Compound  Space group  Case  Theory  Remark  Work function [eV]
FeIr$_2$  C2/m  (100) slab, 9.3 Å film  HSE12s  not the ground state; doubtful  4.8
Ag$_4$AlAu$_5$  P4/mmm  (110) slab, 8.3 Å film  DFT (r2SCAN)  -  4.6
IrMgSc$_2$  -  film, in (110) orientation,, about 9 Å thick (on the ordered crystal's own axes), with Co for the outermost Ir  hybrid DFT (HSE06)  -  3.6
InZnZr$_4$  C2/m  (110) slab, 14.5 Å film  HISS  -  3.8